Computed values

ZnC₄N₂S₄O₈F₁₂ (P2₁/c) by r2SCAN+rVV10 -> mean Bader atomic volume of zinc 8.5 Å3, mean Bader atomic volume of carbon 3.1 Å3, mean Bader atomic volume of nitrogen 16.0 Å3, mean Bader atomic volume of sulfur 5.2 Å3, mean Bader atomic volume of oxygen 16.3 Å3, mean Bader atomic volume of fluorine 14.6 Å3
EuSiTeO6 (P312) by r2SCAN -> mean Bader atomic volume of europium 18.4 Å3, mean Bader atomic volume of silicon 2.6 Å3, mean Bader atomic volume of tellurium 9.1 Å3, mean Bader atomic volume of oxygen 14.1 Å3
AuAgHf₂ (Pmma) by r2SCAN -> mean Bader atomic volume of hafnium 17.5 Å3, mean Bader atomic volume of silver 19.5 Å3, mean Bader atomic volume of gold 22.7 Å3
C12H14CoLiN10O2 (C2/c) by r2SCAN+rVV10 -> mean Bader atomic volume of lithium 3.1 Å3, mean Bader atomic volume of cobalt 7.7 Å3, mean Bader atomic volume of carbon 10.7 Å3, mean Bader atomic volume of oxygen 19.6 Å3, mean Bader atomic volume of nitrogen 19.4 Å3, mean Bader atomic volume of hydrogen 3.7 Å3
SnHgEuS₄ (Ama2) by r2SCAN+rVV10 -> mean Bader atomic volume of europium 20.5 Å3, mean Bader atomic volume of mercury 23.3 Å3, mean Bader atomic volume of tin 17.2 Å3, mean Bader atomic volume of sulfur 28.1 Å3
CrCu₁₃Ge₃S₁₆ (P4̄3n) by r2SCAN -> mean Bader atomic volume of copper 13.2 Å3, mean Bader atomic volume of chromium 9.6 Å3, mean Bader atomic volume of germanium 13.1 Å3, mean Bader atomic volume of sulfur 22.4 Å3
InZn₂Zr₃ (P4/mmm) by r2SCAN -> mean Bader atomic volume of zirconium 17.3 Å3, mean Bader atomic volume of zinc 19.9 Å3, mean Bader atomic volume of indium 25.1 Å3
ThCuFrS₃ (Cmcm) by r2SCAN+rVV10 -> mean Bader atomic volume of francium 40.9 Å3, mean Bader atomic volume of copper 14.1 Å3, mean Bader atomic volume of thorium 20.4 Å3, mean Bader atomic volume of sulfur 30.9 Å3